According to DFT (r2SCAN), Au₃AsS₃ (R3c) has an energy separation between the two highest valence bands of 0.24 eV.
At the r2SCAN+rVV10 level, KTl2TaCl8 (P-1) shows an energy above the convex hull of 58 meV/atom, a cohesive energy (E_coh) of 3.63 eV/atom, a ρ_calc of 4.24 g/cm3 and a heat of formation with spin-orbit effects included of -1.563 eV/atom.
At the r2SCAN+U level, Cr₂P₅O₁₅ (P2/c) shows an absolute difference between majority- and minority-spin VBM energies of 3.31 eV and a CBM offset between the two spin channels of 2.51 eV.
According to DFT (r2SCAN), ZnPd₃Mg₅ (P6₃/mcm) has a formation energy from the elements of -0.5 eV/atom.